Crystal, Space group, Case, Functional, Remark, Result
AsGeSe, Pnna, point defect I_{Se}, r2SCAN+rVV10, -, Bader charge of the I atom in charge state +1 -0.18 e; Bader charge of the I atom in charge state -1 -0.29 e
I substitutional at the Te site of freestanding single-layer 2H-MoTe₂, -, -, HSE06, "such sites, shapes and spins missed their lab check", "q_Bader(I), charge state -1 -0.34 e"
GeSi3, P-4m2, "I on Ge's site, an ordered alloy", r²SCAN, "may be far off, from a poor partition", Bader charge of the I atom in charge state +2 -0.30 e; Bader charge of the I atom in charge state +1 -0.29 e; Bader charge of the I atom in charge state 0 -0.33 e